Calculated properties

## In4NPAs2 in P-42m, neutral As vacancy, 32-atom cell, from the pure elements
HSE results
remark: doubtful: it includes the strain energy of another functional's geometry
E_f: 2.0 eV

## TaFePt2 in P4/mmm, Zn_{Fe} center, substitution level 1/8
GGA-PBEsol results
D(E) averaged from about 0.4 eV below to about 0.4 eV above EF: 0.577 states/eV per atom
spin polarization around the Fermi energy: -27.23 %
net spin magnetic moment per cell: 3.54 μB
largest on-site spin moment: 1.149 μB

## caesium silver bismuth chloride (Cs2AgBiCl6) in I4/m, (100) facet, film thickness 11.3 Å
r²SCAN results
calculated smallest direct gap: 2.086 eV

## Nb5Cr in Cmmm, neutral V_{Cr} center, chromium-rich, 24 atoms/cell
r2SCAN+rVV10 results
remark: doubtful: it includes the strain energy of another functional's geometry
E_f: 2.0 eV

## Zr4C2NO in Cmmm
BEEF-vdW results
B0: 220 GPa

## CaAl2O4 in P21/m, P substituting for O (site 2 of 4), 3.12% P
DFT-LDA results
net spin magnetic moment per cell: 1 μB
largest on-site spin moment: 0.708 μB

## potassium chromium disulfide (KCrS2) in P-3m1, (11-20) facet, film thickness 3.6 Å
r²SCAN results
total magnetic moment per atom: 0.8 μB/atom

## ScZr2Zn3 in P4/mmm
r²SCAN results
D(E) averaged from about 0.2 eV below to about 0.2 eV above EF: 0.692 states/eV per atom

## La2Rh2In in P4/mbm
r²SCAN results
cell volume per atom: 23 Å³ per atom

## FePtPdNi in I-4m2, neutral Pt_{Pd} center, 32 atoms per supercell, pure elements as reference
r2SCAN+rVV10 results
remark: doubtful: it includes the strain energy of another functional's geometry
E_f: -0.4 eV

## Sr4MoVO8 in Cmmm, neutral Vac_{Sr} center (site 2 of 2), 28-atom host supercell
GGA-PBEsol results
D(E) averaged from about 0.4 eV below to about 0.4 eV above EF: 0.331 states/eV per atom
largest on-site spin moment: 0.559 μB

## NiCu5Al2 in P4/mmm, neutral Al-on-Cu antisite (next to 4 Al, 6 Cu and 2 Ni), 32-atom cell, from the pure elements
r²SCAN results
E_f: -0.5 eV

## ScZr4Ni5Sn5 in R3m, neutral Sn vacancy (site 3 of 5), 45-atom cell, from the pure elements
HSE results
remark: doubtful: it includes the strain energy of another functional's geometry
E_f: 4.9 eV

## SrRhAs in P63/mmc
r²SCAN results
D(E) averaged from about 0.4 eV below to about 0.4 eV above EF: 0.763 states/eV per atom

## SrMgLaIn in F-43m, (110) facet, film thickness 8.4 Å
HSE results
E_vac − EF: 3.3 eV

## InGaTe2, neutral Ga vacancy in a sheet, 36-atom cell
r2SCAN+D3(BJ) results
calculated largest eigenvalue gap in the neighborhood of the Fermi level: 1.017 eV
calculated energy separation between the highest filled and lowest empty states: 0.000 eV